DFT results

## YCu2As2 (11-20) (space group P-3m1, No. 164), 4.0 Å film
LDA results
remark: doubtful: it includes the strain energy of another functional's geometry
surface energy σ: 1.1 J/m2

## Nb4VC5 (110) (space group C2/m, No. 12), 5.9 Å film
PBEsol results
surface energy σ: 3.4 J/m2

## Pt2NiSi4 (11-20) (space group R-3m, No. 166), 5.7 Å film
PBEsol results
surface energy σ: 1.5 J/m2

## Ta4Pt (100) (space group I4/m, No. 87), 7.1 Å film
r2SCAN+D3(BJ)+SOC results
surface energy σ: 3.1 J/m2

## Sr2Ag2In (100) (space group C2/c, No. 15), 10.3 Å film
LDA results
remark: doubtful: it includes the strain energy of another functional's geometry
surface energy σ: 0.7 J/m2

## RuIr2Co2 (10-10) (space group P-3m1, No. 164), 9.2 Å film
LDA results
remark: doubtful: it includes the strain energy of another functional's geometry
surface energy σ: 3.7 J/m2

## SrAu6Si (space group R-3m), (10-10) surface, 5.8 Å film
vdW-DF2 results
remark: doubtful: it includes the strain energy of another functional's geometry
surface energy σ: 0.6 J/m2

## Ta2NbGe2 (100) (space group P4/mbm, No. 127), 10.2 Å film
HSE06 results
remark: doubtful: it includes the strain energy of another functional's geometry
surface energy σ: 2.3 J/m2

## Ag4ZnIn2 (100) (space group C2/m, No. 12), 17.4 Å film
MACE-MPA-0 (machine-learned potential) results
surface energy σ: 0.6 J/m2

## CoCu2Al (space group R3m), (11-20) surface, 7.8 Å film
EAM (force field) results
surface energy σ: 1.6 J/m2

## IrNiCu2 (110) (space group P4mm, No. 99), 9.2 Å film
HSE12s results
remark: doubtful: it includes the strain energy of another functional's geometry
surface energy σ: 2.0 J/m2

## Ir2ZnAl (110) (space group Fm-3m, No. 225), 12.7 Å film
r²SCAN results
surface energy σ: 2.3 J/m2